Computed values

Compound & Space group & System & Method & Remark & Formation energy [eV atom⁻¹] \\
\hline
ScNb2Si2 & #127 & - & GGA-PBEsol & - & -0.79 \\
ZnTeMoO6 & #18 & sheet, 1 monolayer & r2SCAN+rVV10 & - & -1.66 \\
Hf3Pt2Ag3 & #189 & - & rev-vdW-DF2 & doubtful: it includes the strain energy of another functional's geometry & -0.57 \\
LiAuC2 & P-6m2 & - & GGA-PBEsol & doubtful: two programs disagree under PBEsol & 0.29 \\
U2RuC2 & #139 & - & r²SCAN & doubtful & -0.38 \\
Ti6NO2 & P-31m & - & HSE & doubtful: it includes the strain energy of another functional's geometry & -1.72 \\
Ti5CN4 & I4/mmm & - & PET-OMAD-S (machine-learned potential) & - & -1.78 \\
Pd2NiTe6 & #162 & - & r²SCAN & doubtful: two programs disagree under PBEsol & -0.31 \\
Ba2SrFeSn2O9 & P3m1 & - & r²SCAN & - & -2.34 \\
CoNiB2 & #26 & - & r2SCAN+rVV10 & - & -0.27 \\
RbNaCdO2 & C2/c & - & r²SCAN & - & -1.34 \\
WVO4 & #113 & - & r²SCAN & - & -2.37 \\
ordered Cd0.25Hg0.25Zn0.5Te & #115 & - & HSE & - & -0.52 \\
Ti7Cr6 & #166 & - & DFT-LDA & doubtful: it includes the strain energy of another functional's geometry & 0.01 \\
Pb5SnSeS5 & #6 & - & r2SCAN-L & doubtful: it includes the strain energy of another functional's geometry & -0.65 \\
CdHg2Se2Te & Cmc21 & - & MACE-MPA-0 (machine-learned potential) & - & -0.32 \\
Ta4GaTeSe3S4 & #160 & - & r²SCAN & - & -0.99 \\
Sr2CaTaO6 & #12 & - & r²SCAN & - & -3.06 \\
SrPdAuSi2 & #119 & - & GGA-PBEsol & - & -0.67 \\
Sc3TaNb2C6 & C2/m & - & PET-MAD-S 1.6 (machine-learned potential) & - & -0.79 \\
InGa2As2Sb & #8 & - & optPBE-vdW & doubtful: it includes the strain energy of another functional's geometry & -0.22 \\
Cu7AuIn & Imm2 & - & GGA-PBEsol & - & -0.01 \\
Zr5Ge3N & #193 & - & r²SCAN & - & -1.19 \\
WTi3C4 & #139 & - & PET-OMat-S (machine-learned potential) & - & -0.73 \\